First-principles data

| Crystal | Space group | Case | Method | Remark | Result |
|---|---|---|---|---|---|
| NiPt(11-20) surface | No. 187 | film thickness 6.7 Å | PBEsol | - | average DOS within approximately ±0.2 eV of the Fermi level 1.629 states/eV per atom; DOS spin polarization near EF -47.96 %; maximum spin magnetic moment on a single atom 0.830 Bohr magnetons |
| Cu3InO2(0001) surface | No. 166 | film thickness 9.7 Å | PBEsol | - | average DOS within approximately ±0.2 eV of the Fermi level 0.059 states/eV per atom |
| AuCu2Ti(110) surface | No. 123 | film thickness 8.9 Å | PBE | - | average DOS within approximately ±0.2 eV of the Fermi level 0.886 states/eV per atom; DOS spin polarization near EF 12.52 %; maximum spin magnetic moment on a single atom 0.215 Bohr magnetons |
| Si2TiZr(010) surface | No. 31 | film thickness 6.7 Å | PBE | - | average DOS within approximately ±0.2 eV of the Fermi level 0.511 states/eV per atom |
| N2TiZr(110) surface | No. 123 | film thickness 8.8 Å | optB88-vdW | - | average DOS within approximately ±0.2 eV of the Fermi level 0.448 states/eV per atom |
| AgAlAu(11-20) surface | No. 160 | film thickness 4.4 Å | LDA | - | average DOS within approximately ±0.2 eV of the Fermi level 0.511 states/eV per atom |
| lautite (AsCuS) | No. 62 | (100)-oriented surface, film thickness 16.8 Å | LDA | doubtful | average DOS within approximately ±0.2 eV of the Fermi level 0.062 states/eV per atom |
| CdPbTe2(11-20) surface | No. 166 | film thickness 6.6 Å | PBEsol | - | average DOS within approximately ±0.2 eV of the Fermi level 0.300 states/eV per atom |
| WC-type molybdenum mononitride(11-20) surface | No. 187 | film thickness 5.7 Å | PBEsol | - | average DOS within approximately ±0.2 eV of the Fermi level 0.453 states/eV per atom |
| B20 AlPt(001) surface | - | film thickness 7.3 Å | r2SCAN | - | average DOS within approximately ±0.2 eV of the Fermi level 0.293 states/eV per atom |
| Se6Sn2Ti | No. 148 | - | LDA | - | average DOS within approximately ±0.2 eV of the Fermi level 0.474 states/eV per atom |
| magnesia | - | (001) film, thickness ≈ 8 Å, Cu substituted for the outermost Mg | PBE+D3 | - | average DOS within approximately ±0.2 eV of the Fermi level 0.453 states/eV per atom |
| Al3Co(111) surface | No. 221 | film thickness 10.8 Å | r2SCAN | - | average DOS within approximately ±0.2 eV of the Fermi level 0.444 states/eV per atom |
| Ag2CuSn(010) surface | No. 11 | film thickness 9.1 Å | r2SCAN | - | average DOS within approximately ±0.2 eV of the Fermi level 0.251 states/eV per atom |
| HfN2Ti | No. 123 | - | LDA | - | average DOS within approximately ±0.2 eV of the Fermi level 0.393 states/eV per atom; average band velocity magnitude at EF 7.611 10⁵ m/s |
| TiSn2SSe5 | Cm | sheet, 2 layers | LDA | - | average DOS within approximately ±0.2 eV of the Fermi level 0.263 states/eV per atom |
| RuNiGe4 | R-3m | (11-20) surface, 6.1 Å film | PBE | - | average DOS within approximately ±0.2 eV of the Fermi level 0.510 states/eV per atom |
| potarite (HgPd) | - | (110)-oriented surface, film thickness 8.5 Å | PBE | - | average DOS within approximately ±0.2 eV of the Fermi level 0.353 states/eV per atom |
| B2 RhY | - | - | PBEsol | - | average DOS within approximately ±0.2 eV of the Fermi level 0.521 states/eV per atom |
| Al2Ba3Si2 | - | (010) film, thickness ≈ 10 Å, Sr substituted for the outermost Ba | r2SCAN | - | average DOS within approximately ±0.2 eV of the Fermi level 0.598 states/eV per atom |
| calcium magnesium silicide | - | (11-20) film, around 9 Å in thickness, indices relative to the ordered structure's axes | PBEsol | - | average DOS within approximately ±0.2 eV of the Fermi level 0.609 states/eV per atom |
| rutile VO2 | P42/mnm | (001) surface, 4.3 Å film | rev-vdW-DF2 | - | average DOS within approximately ±0.2 eV of the Fermi level 0.380 states/eV per atom; DOS spin polarization near EF 99.02 %; maximum spin magnetic moment on a single atom 0.810 Bohr magnetons |
| Pd | Fm-3m | (111) surface, 11.4 Å film | PBEsol | - | average DOS within approximately ±0.2 eV of the Fermi level 2.325 states/eV per atom |
| AuCuSn2(010) surface | No. 44 | film thickness 15.7 Å | PBE | - | average DOS within approximately ±0.2 eV of the Fermi level 0.469 states/eV per atom |
| rutile rhodium(IV) oxide(110) surface | - | film thickness 6.3 Å | optB88-vdW | - | average DOS within approximately ±0.2 eV of the Fermi level 0.829 states/eV per atom |
| NiPtSi2 | - | (010) film, ~12 Å thick, indexed on the ordered crystal's axes, outermost Pt replaced by Co | PBEsol | - | average DOS within approximately ±0.2 eV of the Fermi level 0.438 states/eV per atom |
| Ta2NbN3 | P-62c | (10-10) surface, 13.5 Å film | PBEsol | - | average DOS within approximately ±0.2 eV of the Fermi level 0.379 states/eV per atom |
| WIr | - | (100) film, about 11 Å thick, with Ni for the outermost Ir | LDA | - | average DOS within approximately ±0.2 eV of the Fermi level 0.780 states/eV per atom |
| MoSi6VW | No. 42 | - | PBE | - | average DOS within approximately ±0.2 eV of the Fermi level 0.320 states/eV per atom |
| Na3Sn | - | (100) film, about 10 Å thick, with La for the outermost Na | r2SCAN+D3(BJ)+SOC | - | average DOS within approximately ±0.2 eV of the Fermi level 0.791 states/eV per atom |
| Sn4As3 | R-3m | (10-11) surface, 7.0 Å film | PBE+D3(BJ) | doubtful | average DOS within approximately ±0.2 eV of the Fermi level 0.317 states/eV per atom |
| CrB-type strontium monosilicide(001) surface | - | film thickness 6.1 Å | r2SCAN+rVV10 | - | average DOS within approximately ±0.2 eV of the Fermi level 1.053 states/eV per atom |